Computed values

PET-OMat-S (machine-learned potential) run on CoMoSi in F-43m finished: average volume per atom = 14.2 A^3/atom